DFT results

With HSE06, we obtain for the O(i)–Mg(Si) pair in 4H-SiC (ground-state configuration in each charge state) (remark: not checked against measurements) a lowest principal value of the defect elastic dipole, q = -1, Fermi energy at the valence-band maximum (expansion positive) of 16.3 eV, an intermediate principal component of the defect elastic dipole in charge state -1, Fermi energy at the valence-band maximum, positive for a defect that expands the host of 18.0 eV and a highest principal component of the elastic dipole tensor, P_max (charge state -1, Fermi level at the valence band maximum, positive for expansion of the host) of 38.1 eV.
Calculations on Li on Ga's site next to S on O's site in beta-Ga2O3 (C2/m) (in its lowest form at each charge) with r2SCAN (remark: not checked against measurements) yield a lowest principal elastic dipole moment at charge 0 (positive sign: defect expands the lattice) of 0.2 eV, a middle principal value of the elastic dipole tensor Pij at q = 0 (positive = expands the crystal) of 11.0 eV and a largest principal value of the elastic dipole tensor in charge state 0 (positive for lattice expansion) of 13.3 eV.
Calculations on the V(O)–Ga(In) pair in c-In2O3 (ground-state configuration in each charge state) with DD-r2SCAN (remark: not checked against measurements) yield a lowest principal value of the defect elastic dipole, q = +2, Fermi energy at the valence-band maximum (expansion positive) of -8.4 eV, an intermediate principal component of the defect elastic dipole in charge state +2, Fermi energy at the valence-band maximum, positive for a defect that expands the host of -5.0 eV and a highest principal component of the elastic dipole tensor, P_max (charge state +2, Fermi level at the valence band maximum, positive for expansion of the host) of -3.8 eV.
With HSE06, we obtain for the Hf(Al)–Ge(Al) pair in w-AlN (ground-state configuration in each charge state) (remark: not checked against measurements) a lowest principal value of the defect elastic dipole, q = -1, Fermi energy at the valence-band maximum (expansion positive) of 12.3 eV, an intermediate principal component of the defect elastic dipole in charge state -1, Fermi energy at the valence-band maximum, positive for a defect that expands the host of 23.8 eV and a highest principal component of the elastic dipole tensor, P_max (charge state -1, Fermi level at the valence band maximum, positive for expansion of the host) of 26.7 eV.
Calculations on the Sr(Hf)–C(O) pair in monoclinic HfO2 (ground-state configuration in each charge state) with DD-r2SCAN (remark: not checked against measurements) yield a lowest principal value of the defect elastic dipole, q = -2, Fermi energy at the valence-band maximum (expansion positive) of 18.8 eV, an intermediate principal component of the defect elastic dipole in charge state -2, Fermi energy at the valence-band maximum, positive for a defect that expands the host of 22.0 eV and a highest principal component of the elastic dipole tensor, P_max (charge state -2, Fermi level at the valence band maximum, positive for expansion of the host) of 33.5 eV.
With HSE06, we obtain for the Cu(i)–Mg(Si) pair in α-quartz SiO2 (No. 154) (ground-state configuration in each charge state) (remark: not checked against measurements) a lowest principal value of the defect elastic dipole, q = -1, Fermi energy at the valence-band maximum (expansion positive) of 2.6 eV, an intermediate principal component of the defect elastic dipole in charge state -1, Fermi energy at the valence-band maximum, positive for a defect that expands the host of 3.2 eV and a highest principal component of the elastic dipole tensor, P_max (charge state -1, Fermi level at the valence band maximum, positive for expansion of the host) of 11.9 eV.
Calculations on the V(Te)–P(Te) pair in cubic ZnTe (ground-state configuration in each charge state) with HSE06 (remark: not checked against measurements) yield a lowest principal value of the defect elastic dipole, q = +1, Fermi energy at the valence-band maximum (expansion positive) of 1.5 eV, an intermediate principal component of the defect elastic dipole in charge state +1, Fermi energy at the valence-band maximum, positive for a defect that expands the host of 1.5 eV and a highest principal component of the elastic dipole tensor, P_max (charge state +1, Fermi level at the valence band maximum, positive for expansion of the host) of 2.7 eV.
With r2SCAN, we obtain for interstitial W in ZrSiO4 (I41/amd) (in the lowest form on its migration path) (remark: the supercell may bias an open shell's anisotropy; not checked against measurements) a lowest principal value of the defect elastic dipole, q = +2, Fermi energy at the valence-band maximum (expansion positive) of 13.9 eV, an intermediate principal component of the defect elastic dipole in charge state +2, Fermi energy at the valence-band maximum, positive for a defect that expands the host of 15.0 eV and a highest principal component of the elastic dipole tensor, P_max (charge state +2, Fermi level at the valence band maximum, positive for expansion of the host) of 27.4 eV.
Calculations on a W(Si) center in zinc-blende Si0.5Ge0.5 (ordered alloy, lowest-energy configuration for each charge state) with HSE06 (remark: the same atoms are lower as another defect; the spin is unsure; not checked against measurements) yield a lowest principal value of the defect elastic dipole, q = -1, Fermi energy at the valence-band maximum (expansion positive) of 2.9 eV, an intermediate principal component of the defect elastic dipole in charge state -1, Fermi energy at the valence-band maximum, positive for a defect that expands the host of 2.9 eV and a highest principal component of the elastic dipole tensor, P_max (charge state -1, Fermi level at the valence band maximum, positive for expansion of the host) of 4.9 eV.
With r2SCAN, we obtain for Zn on Si's site next to interstitial Co in diamond cubic Si (Fd-3m) (in its lowest form at each charge) a lowest principal value of the defect elastic dipole, q = -1, Fermi energy at the valence-band maximum (expansion positive) of 0.3 eV, an intermediate principal component of the defect elastic dipole in charge state -1, Fermi energy at the valence-band maximum, positive for a defect that expands the host of 0.3 eV and a highest principal component of the elastic dipole tensor, P_max (charge state -1, Fermi level at the valence band maximum, positive for expansion of the host) of 3.3 eV.
With PBEsol, we obtain for a P(Au) center in fcc Au (remark: this method missed its lab check) a lowest principal elastic dipole moment (positive sign: defect expands the lattice) of 0.0 eV, a P2, elastic dipole tensor eigenvalue with P1 ≤ P2 ≤ P3 (positive for expansion) of 0.0 eV and a highest principal component of the elastic dipole tensor, P_max (positive for expansion of the host) of 0.4 eV.
With r2SCAN, we obtain for a Co(Y) center in bixbyite Y2O3 (ground-state configuration in each charge state) (remark: the supercell may bias an open shell's anisotropy; not checked against measurements) a lowest principal value of the defect elastic dipole, q = -2, Fermi energy at the valence-band maximum (expansion positive) of -0.3 eV, an intermediate principal component of the defect elastic dipole in charge state -2, Fermi energy at the valence-band maximum, positive for a defect that expands the host of 2.1 eV and a highest principal component of the elastic dipole tensor, P_max (charge state -2, Fermi level at the valence band maximum, positive for expansion of the host) of 6.7 eV.
With r2SCAN, we obtain for Li on Be's site next to Li on Be's site in wurtzite BeO (P63mc) (in its lowest form at each charge) (remark: not checked against measurements) a lowest principal elastic dipole moment at charge 0 (positive sign: defect expands the lattice) of 4.4 eV, a middle principal value of the elastic dipole tensor Pij at q = 0 (positive = expands the crystal) of 20.0 eV and a largest principal value of the elastic dipole tensor in charge state 0 (positive for lattice expansion) of 23.2 eV.
With HSE06, we obtain for the H(i)–Mg(In) pair in zinc-blende InP (ground-state configuration in each charge state) a lowest principal elastic dipole moment at charge 0 (positive sign: defect expands the lattice) of 3.5 eV, a middle principal value of the elastic dipole tensor Pij at q = 0 (positive = expands the crystal) of 3.5 eV and a largest principal value of the elastic dipole tensor in charge state 0 (positive for lattice expansion) of 4.4 eV.
With HSE06, we obtain for a Ni(i) center in sinoite (Si2N2O) (in the most stable geometry along its diffusion pathway) (remark: a rival form or path lies close; not checked against measurements) a lowest principal elastic dipole moment at charge 0 (positive sign: defect expands the lattice) of -1.9 eV, a middle principal value of the elastic dipole tensor Pij at q = 0 (positive = expands the crystal) of 0.1 eV and a largest principal value of the elastic dipole tensor in charge state 0 (positive for lattice expansion) of 0.9 eV.
With HSE06, we obtain for the V(O)–F(O) pair in hexagonal La2O3 (No. 164) (ground-state configuration in each charge state) (remark: the spin is unsure; the supercell may bias an open shell's anisotropy; not checked against measurements) a lowest principal value of the defect elastic dipole, q = -2, Fermi energy at the valence-band maximum (expansion positive) of 4.6 eV, an intermediate principal component of the defect elastic dipole in charge state -2, Fermi energy at the valence-band maximum, positive for a defect that expands the host of 11.0 eV and a highest principal component of the elastic dipole tensor, P_max (charge state -2, Fermi level at the valence band maximum, positive for expansion of the host) of 13.1 eV.